Computed values

r2SCAN+U predicts that SrNi3Rh4O12 [Im-3] has a bare plasma frequency ωpl of 1.81 eV, a √⟨v_F²⟩ of 1.95 ×10⁵ m/s, a ρλ of 31.8 ×10⁻¹⁶ Ω m² and a spin polarisation of the current of 100 %.
DFT-r2SCAN predicts that Ca6Pt5Au [Immm] has a bare plasma frequency ωpl of 4.29 eV, a √⟨v_F²⟩ of 9.68 ×10⁵ m/s, a ρλ of 26.9 ×10⁻¹⁶ Ω m², a plasma frequency along the direction where it is lowest of 4.23 eV, a maximum Drude plasma frequency of 4.32 eV and a best-axis ρλ of 25.9 ×10⁻¹⁶ Ω m².
DFT-r2SCAN gives RuPd2Pt8 [C2/m] a bare plasma frequency ωpl of 4.83 eV, a √⟨v_F²⟩ of 3.29 ×10⁵ m/s, a ρλ of 8.57 ×10⁻¹⁶ Ω m², a plasma frequency along the direction where it is lowest of 4.55 eV, a maximum Drude plasma frequency of 5.07 eV and a best-axis ρλ of 7.81 ×10⁻¹⁶ Ω m².
DFT-r2SCAN predicts that VRh4Pt2 [C2/m] has a bare plasma frequency ωpl of 4.03 eV, a √⟨v_F²⟩ of 3.18 ×10⁵ m/s, a ρλ of 10.7 ×10⁻¹⁶ Ω m², a plasma frequency along the direction where it is lowest of 3.53 eV, a maximum Drude plasma frequency of 4.34 eV and a best-axis ρλ of 9.35 ×10⁻¹⁶ Ω m².
r2SCAN+U+rVV10 predicts that TlCr2Br6 [P-31m] has a bare plasma frequency ωpl of 0.51 eV, a √⟨v_F²⟩ of 1.01 ×10⁵ m/s, a ρλ of 202 ×10⁻¹⁶ Ω m², a plasma frequency along the direction where it is lowest of 0.51 eV, a maximum Drude plasma frequency of 0.52 eV and a best-axis ρλ of 197 ×10⁻¹⁶ Ω m².
DFT-r2SCAN predicts that MgZr3Rh4 [R-3m] has a bare plasma frequency ωpl of 4.53 eV, a √⟨v_F²⟩ of 4.21 ×10⁵ m/s, a ρλ of 10.8 ×10⁻¹⁶ Ω m², a plasma frequency along the direction where it is lowest of 4.35 eV, a maximum Drude plasma frequency of 4.62 eV and a best-axis ρλ of 10.5 ×10⁻¹⁶ Ω m².
DFT-r2SCAN predicts that MgScHf2N4 [Imma] has a bare plasma frequency ωpl of 4.96 eV, a √⟨v_F²⟩ of 8.54 ×10⁵ m/s, a ρλ of 17.2 ×10⁻¹⁶ Ω m², a plasma frequency along the direction where it is lowest of 4.63 eV, a maximum Drude plasma frequency of 5.17 eV and a best-axis ρλ of 16.1 ×10⁻¹⁶ Ω m².
DFT-r2SCAN predicts that BaSrRh2N2 [P-4m2] has a bare plasma frequency ωpl of 4.92 eV, a √⟨v_F²⟩ of 7.13 ×10⁵ m/s, a ρλ of 14.9 ×10⁻¹⁶ Ω m², a plasma frequency along the direction where it is lowest of 1.41 eV, a maximum Drude plasma frequency of 5.94 eV and a best-axis ρλ of 10.3 ×10⁻¹⁶ Ω m².
DFT-r2SCAN predicts that Zr2Fe2Zn [Immm] has a bare plasma frequency ωpl of 2.54 eV, a √⟨v_F²⟩ of 2.20 ×10⁵ m/s, a ρλ of 19.1 ×10⁻¹⁶ Ω m², a plasma frequency along the direction where it is lowest of 2.34 eV, a maximum Drude plasma frequency of 2.90 eV and a best-axis ρλ of 15.7 ×10⁻¹⁶ Ω m².
DFT-r2SCAN predicts that BaRhSn [P21/c] has a bare plasma frequency ωpl of 1.95 eV, a √⟨v_F²⟩ of 2.87 ×10⁵ m/s, a ρλ of 39.5 ×10⁻¹⁶ Ω m², a plasma frequency along the direction where it is lowest of 1.53 eV, a maximum Drude plasma frequency of 2.23 eV and a best-axis ρλ of 31.0 ×10⁻¹⁶ Ω m².
DFT-r2SCAN predicts that Hf4PdGa3 [Pmm2] has a bare plasma frequency ωpl of 3.27 eV, a √⟨v_F²⟩ of 3.65 ×10⁵ m/s, a ρλ of 18.0 ×10⁻¹⁶ Ω m², a plasma frequency along the direction where it is lowest of 2.05 eV, a maximum Drude plasma frequency of 4.05 eV and a best-axis ρλ of 12.1 ×10⁻¹⁶ Ω m².
r2SCAN+rVV10 gives La2BeSb4 [P-4m2] a bare plasma frequency ωpl of 4.48 eV, a √⟨v_F²⟩ of 8.04 ×10⁵ m/s, a ρλ of 23.8 ×10⁻¹⁶ Ω m², a plasma frequency along the direction where it is lowest of 1.67 eV, a maximum Drude plasma frequency of 5.36 eV and a best-axis ρλ of 17.8 ×10⁻¹⁶ Ω m².
r2SCAN+rVV10 predicts that Ca2La3Sb3 [P63/mcm] has a bare plasma frequency ωpl of 1.50 eV, a √⟨v_F²⟩ of 2.79 ×10⁵ m/s, a ρλ of 67.5 ×10⁻¹⁶ Ω m², a plasma frequency along the direction where it is lowest of 1.24 eV, a maximum Drude plasma frequency of 1.91 eV and a best-axis ρλ of 45.9 ×10⁻¹⁶ Ω m².
DFT-r2SCAN predicts that Ba2Ag3Au4In [P-4m2] has a bare plasma frequency ωpl of 4.15 eV, a √⟨v_F²⟩ of 7.35 ×10⁵ m/s, a ρλ of 21.7 ×10⁻¹⁶ Ω m², a plasma frequency along the direction where it is lowest of 2.75 eV, a maximum Drude plasma frequency of 4.69 eV and a best-axis ρλ of 17.3 ×10⁻¹⁶ Ω m².
DFT-r2SCAN predicts that ScRuAl [Imma] has a bare plasma frequency ωpl of 3.99 eV, a √⟨v_F²⟩ of 4.64 ×10⁵ m/s, a ρλ of 15.5 ×10⁻¹⁶ Ω m², a plasma frequency along the direction where it is lowest of 2.98 eV, a maximum Drude plasma frequency of 4.82 eV and a best-axis ρλ of 10.7 ×10⁻¹⁶ Ω m².
DFT-r2SCAN predicts that Ni2TiSn [P63/mmc] has a bare plasma frequency ωpl of 3.02 eV, a √⟨v_F²⟩ of 2.40 ×10⁵ m/s, a ρλ of 15.4 ×10⁻¹⁶ Ω m², a plasma frequency along the direction where it is lowest of 2.29 eV, a maximum Drude plasma frequency of 3.32 eV and a best-axis ρλ of 13.4 ×10⁻¹⁶ Ω m².
DFT-r2SCAN gives Sc2CoNiGa4 [Amm2] a bare plasma frequency ωpl of 3.98 eV, a √⟨v_F²⟩ of 3.97 ×10⁵ m/s, a ρλ of 13.0 ×10⁻¹⁶ Ω m², a plasma frequency along the direction where it is lowest of 3.34 eV, a maximum Drude plasma frequency of 4.61 eV and a best-axis ρλ of 10.2 ×10⁻¹⁶ Ω m².
r2SCAN+rVV10 gives In5Bi6 [Immm] a bare plasma frequency ωpl of 5.11 eV, a √⟨v_F²⟩ of 8.30 ×10⁵ m/s, a ρλ of 16.5 ×10⁻¹⁶ Ω m², a plasma frequency along the direction where it is lowest of 4.73 eV, a maximum Drude plasma frequency of 5.65 eV and a best-axis ρλ of 13.9 ×10⁻¹⁶ Ω m².
DFT-r2SCAN gives Tc3Pt [P63/mmc] a bare plasma frequency ωpl of 5.42 eV, a √⟨v_F²⟩ of 6.99 ×10⁵ m/s, a ρλ of 12.3 ×10⁻¹⁶ Ω m², a plasma frequency along the direction where it is lowest of 4.99 eV, a maximum Drude plasma frequency of 6.19 eV and a best-axis ρλ of 9.25 ×10⁻¹⁶ Ω m².
DFT-r2SCAN gives HoCuSi [P63/mmc] a bare plasma frequency ωpl of 2.98 eV, a √⟨v_F²⟩ of 4.00 ×10⁵ m/s, a ρλ of 27.2 ×10⁻¹⁶ Ω m², a plasma frequency along the direction where it is lowest of 2.11 eV, a maximum Drude plasma frequency of 3.33 eV and a best-axis ρλ of 23.0 ×10⁻¹⁶ Ω m².
DFT-r2SCAN predicts that EuIrGe2 [Cmcm] has a bare plasma frequency ωpl of 3.45 eV, a √⟨v_F²⟩ of 3.61 ×10⁵ m/s, a ρλ of 16.4 ×10⁻¹⁶ Ω m², a plasma frequency along the direction where it is lowest of 2.55 eV, a maximum Drude plasma frequency of 4.65 eV and a best-axis ρλ of 9.57 ×10⁻¹⁶ Ω m².
DFT-r2SCAN predicts that ScRuRh2B [P4/mmm] has a bare plasma frequency ωpl of 4.16 eV, a √⟨v_F²⟩ of 4.55 ×10⁵ m/s, a ρλ of 13.4 ×10⁻¹⁶ Ω m², a plasma frequency along the direction where it is lowest of 3.79 eV, a maximum Drude plasma frequency of 4.83 eV and a best-axis ρλ of 10.3 ×10⁻¹⁶ Ω m².
DFT-r2SCAN gives Ba2Rh2Ga3 [P21/c] a bare plasma frequency ωpl of 2.21 eV, a √⟨v_F²⟩ of 2.78 ×10⁵ m/s, a ρλ of 30.1 ×10⁻¹⁶ Ω m², a plasma frequency along the direction where it is lowest of 2.09 eV, a maximum Drude plasma frequency of 2.36 eV and a best-axis ρλ of 24.3 ×10⁻¹⁶ Ω m².
DFT-r2SCAN gives MgTi2In3 [P4/mmm] a bare plasma frequency ωpl of 3.29 eV, a √⟨v_F²⟩ of 4.08 ×10⁵ m/s, a ρλ of 20.0 ×10⁻¹⁶ Ω m², a plasma frequency along the direction where it is lowest of 2.46 eV, a maximum Drude plasma frequency of 3.64 eV and a best-axis ρλ of 15.9 ×10⁻¹⁶ Ω m².
DFT-r2SCAN gives CaSc2MgZn4 [R-3m] a bare plasma frequency ωpl of 4.57 eV, a √⟨v_F²⟩ of 5.41 ×10⁵ m/s, a ρλ of 13.5 ×10⁻¹⁶ Ω m², a plasma frequency along the direction where it is lowest of 4.46 eV, a maximum Drude plasma frequency of 4.78 eV and a best-axis ρλ of 12.4 ×10⁻¹⁶ Ω m².
DFT-r2SCAN gives CaIr2Si2 [I4/mmm] a bare plasma frequency ωpl of 4.56 eV, a √⟨v_F²⟩ of 7.24 ×10⁵ m/s, a ρλ of 17.3 ×10⁻¹⁶ Ω m², a plasma frequency along the direction where it is lowest of 4.21 eV, a maximum Drude plasma frequency of 5.20 eV and a best-axis ρλ of 13.9 ×10⁻¹⁶ Ω m².
r2SCAN+rVV10 predicts that RbCuZrTe2S [Cmcm] has a bare plasma frequency ωpl of 0.34 eV, a √⟨v_F²⟩ of 2.82 ×10⁵ m/s, a plasma frequency along the direction where it is lowest of 0.10 eV, a maximum Drude plasma frequency of 0.57 eV and a best-axis ρλ of 518 ×10⁻¹⁶ Ω m².
DFT-r2SCAN gives BaPt4In6 [P-6m2] a bare plasma frequency ωpl of 4.76 eV, a √⟨v_F²⟩ of 7.36 ×10⁵ m/s, a ρλ of 17.2 ×10⁻¹⁶ Ω m², a plasma frequency along the direction where it is lowest of 3.51 eV, a maximum Drude plasma frequency of 6.57 eV and a best-axis ρλ of 9.73 ×10⁻¹⁶ Ω m².
DFT-r2SCAN gives FeAl5 [I4/mcm] a bare plasma frequency ωpl of 2.68 eV, a √⟨v_F²⟩ of 3.78 ×10⁵ m/s, a ρλ of 27.1 ×10⁻¹⁶ Ω m², a plasma frequency along the direction where it is lowest of 2.43 eV, a maximum Drude plasma frequency of 3.11 eV and a best-axis ρλ of 22.6 ×10⁻¹⁶ Ω m².
DFT-r2SCAN gives Zr4PtAu3 [Cm] a bare plasma frequency ωpl of 2.43 eV, a √⟨v_F²⟩ of 2.43 ×10⁵ m/s, a ρλ of 22.3 ×10⁻¹⁶ Ω m², a plasma frequency along the direction where it is lowest of 2.16 eV, a maximum Drude plasma frequency of 2.66 eV and a best-axis ρλ of 20.6 ×10⁻¹⁶ Ω m².
DFT-r2SCAN predicts that LaPd5P2 [Immm] has a bare plasma frequency ωpl of 3.09 eV, a √⟨v_F²⟩ of 3.65 ×10⁵ m/s, a ρλ of 20.0 ×10⁻¹⁶ Ω m², a plasma frequency along the direction where it is lowest of 2.98 eV, a maximum Drude plasma frequency of 3.21 eV and a best-axis ρλ of 18.0 ×10⁻¹⁶ Ω m².
DFT-r2SCAN gives Ta3Mn [P4/mmm] a bare plasma frequency ωpl of 6.12 eV, a √⟨v_F²⟩ of 6.15 ×10⁵ m/s, a ρλ of 8.41 ×10⁻¹⁶ Ω m², a plasma frequency along the direction where it is lowest of 4.72 eV, a maximum Drude plasma frequency of 6.71 eV and a best-axis ρλ of 7.14 ×10⁻¹⁶ Ω m².